First-principles data

With r2SCAN+rVV10, we obtain for a surface P atom (bonded to 3 In, and to Si of the adsorbate; 0.3 Å below the adsorbate-free surface's top heavy atom) beside the adsorbed product of the step Si2Cl6 → SiCl3* + SiCl3* (SiCl3 = trichlorosilyl) on bare, unpassivated (110) InP (coverage 0.68 × 10¹⁴ cm⁻²) (remark: the product may have lower forms) a shortest bond length P-In of 2.59 Å, a longest bond length P-In of 2.69 Å and a bond length P-Si (to the adsorbate) of 2.20 Å.